Calculated properties

| Compound | Symmetry | Functional | Result |
|---|---|---|---|
| InMn3Tl4F12 | Im-3m | r2SCAN+U | average net Bader charge per Tl atom 0.85 e; average net Bader charge per Mn atom 1.65 e; average net Bader charge per In atom 1.70 e; average net Bader charge per F atom -0.84 e |
| Pd2Ba3As4 | C2/m | r2SCAN+rVV10 | intraband plasma frequency 2.39 eV; r.m.s. Fermi speed 3.94 ×10⁵ m/s; ρ_0λ product 38.7 ×10⁻¹⁶ Ω m²; lowest plasma frequency ω_p 1.23 eV; highest plasma frequency ω_p in any direction 3.03 eV; ρλ along the most favorable axis 26.0 ×10⁻¹⁶ Ω m² |